DFT results

We ran r2SCAN on Y4Al3Cr3F30 in R-3 and found that its compression modulus is 18 GPa.

When CrMoO4 in I41md is calculated with r2SCAN+U, the compression modulus is 227 GPa.

When LiB6C in Amm2 is calculated with r2SCAN+rVV10, the compression modulus is 204 GPa.

When Li2Ni31O32 in R-3m is calculated with r2SCAN+U, the compression modulus is 205 GPa.

We ran r2SCAN+rVV10 on CsNb8Si2Te8 in P4/m and found that its compression modulus is 33 GPa.

We ran r2SCAN on Ni5Pt3 in Immm and found that its compression modulus is 229 GPa.

We ran r2SCAN on Rb2MgHfO2F4 in P4/mmm and found that its compression modulus is 106 GPa.

When Cs5K24 in I-43m is calculated with r2SCAN, the compression modulus is 3 GPa.